First-principles data

trigonal AgSnGaF6 (P312, no. 149), (11-20)-plane biaxial strain: -3%, cell clamped out of plane | optB88-vdW | calculated energy band gap: 2.59 eV
ErPdBi (F-43m) | PET-OMat-S (machine-learned potential) (remark: without LO-TO splitting) | ω_max(Γ): 135 1/cm
tetragonal TiSnTe4 (I-4, no. 82) | DFT-r2SCAN (remark: doubtful) | lattice thermal conductivity perpendicular to the c axis at 300 K: 0.462 W/m·K
orthorhombic VRh (Cmmm, no. 65) | DFT-PBEsol | room-temperature resistivity: 22.5 μΩ cm